At the DFT (LDA) level, In5AsSb4 (P4/mmm) (remark: doubtful) shows an average DOS within approximately ±0.2 eV of the Fermi level of 0.511 states/eV per atom.

At the DFT-PBEsol level, Bi (P4/nmm) (at 3 GPa) shows an average DOS within approximately ±0.2 eV of the Fermi level of 0.514 states/eV per atom and a Fermi velocity averaged over the Fermi surface of 13.77 10⁵ m/s.

At the PBE+SOC level, PtAgCu3 (Cm) shows an average DOS within approximately ±0.2 eV of the Fermi level of 0.357 states/eV per atom.

At the r2SCAN+rVV10 level, monoclinic HfTiN2 (C2/m, #12) ((001) in-plane biaxial strain of +1.6%) shows an average DOS within approximately ±0.2 eV of the Fermi level of 0.416 states/eV per atom.

According to DFT-PBEsol, PdAuAg2 (Pmm2) (-2% biaxial strain in the (001) plane) (remark: doubtful: the k-mesh, or the interpolation on it, may be too coarse) has an average DOS within approximately ±0.2 eV of the Fermi level of 0.300 states/eV per atom and a Fermi velocity averaged over the Fermi surface of 9.324 10⁵ m/s.

At the rev-vdW-DF2 level, trigonal WTaSe3Te (P3m1, #156) ((0001) plane strained biaxially by +2.4%, remaining dimensions unchanged) shows an average DOS within approximately ±0.2 eV of the Fermi level of 0.477 states/eV per atom, an energy difference ΔE with respect to the unstrained lattice of 14.81 meV per atom and an average in-plane stress (tensile positive) of 4.275 GPa.

At the SCAN level, orthorhombic Fe2CoPt3Ni2 (Pmm2, #25) shows an average DOS within approximately ±0.2 eV of the Fermi level of 0.391 states/eV per atom, a spin polarisation in the vicinity of the Fermi level of -30.60 % and a maximum spin magnetic moment on a single atom of 3.396 μB.

According to DFT-PBE, B2 YZn (Pm-3m) has an average DOS within approximately ±0.2 eV of the Fermi level of 1.144 states/eV per atom and a Fermi velocity averaged over the Fermi surface of 2.999 10⁵ m/s.

At the DFT-PBE level, a 2D sheet of NbTe2 shows an average DOS within approximately ±0.2 eV of the Fermi level of 1.033 states/eV per atom and a mean in-plane stiffness (2D Young's modulus) of 53.57 N/m.

At the DFT (LDA) level, rock-salt YAs shows an average DOS within approximately ±0.2 eV of the Fermi level of 0.115 states/eV per atom, a Hill shear modulus of 59.25 GPa, an E_VRH of 145.7 GPa, a stiffness matrix element C11 of 218.7 GPa, a stiffness matrix element C12 of 25.18 GPa and a stiffness matrix element C44 of 42.19 GPa.

According to DFT-PBEsol, tetragonal Ba2PbSnO6 (P4/mmm, #123) ((001) in-plane biaxial strain of -0.5%) (remark: doubtful) has an average DOS within approximately ±0.2 eV of the Fermi level of 0.042 states/eV per atom.

At the DFT-r2SCAN level, cubic Sn2RuTaO6 (Fm-3m, #225) shows an average DOS within approximately ±0.2 eV of the Fermi level of 0.279 states/eV per atom, a spin polarisation in the vicinity of the Fermi level of -99.49 % and a maximum spin magnetic moment on a single atom of 0.783 μB.

At the DFT-PBEsol level, cubic LiAlPtSn (F-43m, #216) shows an average DOS within approximately ±0.2 eV of the Fermi level of 0.243 states/eV per atom, a Fermi velocity averaged over the Fermi surface of 6.905 10⁵ m/s, a Hill shear modulus of 21.91 GPa, an E_VRH of 61.61 GPa, a stiffness matrix element C11 of 124.8 GPa and a stiffness matrix element C12 of 101.4 GPa.

According to DFT (LDA), MoNiCu (P3m1) has an average DOS within approximately ±0.2 eV of the Fermi level of 1.135 states/eV per atom and a Fermi velocity averaged over the Fermi surface of 3.716 10⁵ m/s.

According to DFT-PBEsol, Ga4PSb3 (P-43m) (remark: doubtful) has an average DOS within approximately ±0.2 eV of the Fermi level of 0.019 states/eV per atom.

According to DFT-PBE, monoclinic IrPt (C2/m, #12) (2 GPa) has an average DOS within approximately ±0.2 eV of the Fermi level of 1.293 states/eV per atom and a Fermi velocity averaged over the Fermi surface of 3.876 10⁵ m/s.